Simulation summary

Crystal  Symmetry  Method  Volume per atom [Å3/atom]
AlGaTeSe4  I-4  PET-OMAD-S (machine-learned potential)  25.1
InGa2As3  C222_1  DFT-HSE06  24.7